With LDA (VWN), we obtain for BiI (F-43m) (remark: doubtful: it includes the strain energy of another functional's geometry) a total energy with respect to the C2/m structure (form 1) of 886.6 meV atom⁻¹.